r2SCAN meta-GGA gives a Bi dopant on a Sn site in tetragonal Na3Sn [I4/mmm, no. 139] (sublattice concentration 1/8) an electronic DOS in a window of about ±0.4 eV centered on the Fermi energy of 0.431 states/eV per atom.